First-principles data

formula; space group; system; method; remark; formation enthalpy [eV per atom]; observed
Cu3Sn; P63/mmc, no. 194; -; r²SCAN; doubtful: it includes the strain energy of another functional's geometry; 0.03; Cu3Sn (orthorhombic Cu3Ti type, Pmmn): formation enthalpy -32.8 kJ/mol
MoGeSi; Cmcm; -; GGA-PBE; doubtful: it includes the strain energy of another functional's geometry; -0.26; -
Al4SbAs3; P3m1; -; GGA-PBEsol; -; -0.32; -
NiNbMo2; Fm-3m, no. 225; -; PET-OMat-S (machine-learned potential); -; 0.22; -
Cu2ScAlO4; P-3m1, no. 164; (1,1) superlattice; PW91; doubtful: it includes the strain energy of another functional's geometry; -2.18; -
HfSn3S8; Cm; -; r2SCAN+rVV10; doubtful: it includes the strain energy of another functional's geometry; -0.89; -
Li2CuHgSb2; P3m1, no. 156; (1,1) superlattice; rSCAN; -; -0.32; -
CoCuIn; P3m1, no. 156; -; SevenNet-0 (machine-learned potential); -; 0.31; -